Simulation summary

Within vdW-DF2, CF on Ru(0001)-(1×1)-H with H in fcc hollow sites (non-dissociative adsorption, θ = 0.99 nm⁻²) (remark: not checked against measurements; at best metastable, as a reacted form is lower in r2SCAN+rVV10; a bond of the surface opens) is found to have an E$_{ads}$ (negative for stable adsorption) of -3.34 eV.

Within r2SCAN + one-dimensional multiphonon theory with HSE06 coupling, an O-site vacancy adjacent to an In-site vacancy in InGaZnO$_4$ (space group #10) (ordered-cation model, In site coordinated by 6 O at 2.19 Å on average and O site by 3 In and 1 Zn at 2.12 Å on average, total magnetization 1 μB (q = +2) and 2 μB (q = +1), q = +1 in a metastable geometry) (remark: one charge is never the lowest (negative U); a lower electronic state was found; one charge would lose its carrier to a band; such values missed their lab check badly, and real capture can be far faster) is found to have a direct nonradiative multiphonon hole capture cross section at T = 300 K, initial charge state +1 of 4.1e-24 cm².